Simulation summary

When a Ga dangling bond (backed by two As and one O) with added SH near the interface of Al2O3 on cation-terminated In0.5Ga0.5As(001) (0.4 Å into the In0.5Ga0.5As from interface 1, the upper cation-terminated (001) face of In0.5Ga0.5As against Al2O3) is calculated with r²SCAN (remark: one site in one model; shallow levels aren't counted; a lower structure may be missing), the charge state stable throughout the band gap of In0.5Ga0.5As is 0.00 e.